DFT results

DFT (r2SCAN) run on CoSnO2 (P63/mmc) finished: D_calc = 7.137 g/cm³, mean nearest-neighbor separation = 2.028 Å, a = 2.970 Å, lattice parameter c = 12.77 Å, Co-site bond length averaged over the 6 nearest neighbours = 1.950 Å
optB86b-vdW run on monoclinic SrCa3Sb4N4 (Cm, #8) finished: mean density of states in a window of roughly ±0.4 eV centred on E_F = 0.103 states/eV per atom
optB88-vdW run on trigonal BaCaAu2Zn2 (P-3m1, #164) (remark: without LO-TO splitting) finished: maximum zone-center phonon frequency (no LO-TO splitting) = 195 cm⁻¹
PET-OMat-S (machine-learned potential) run on Co2RhAl3 (Cmmm) finished: ΔE_f = -0.74 eV per atom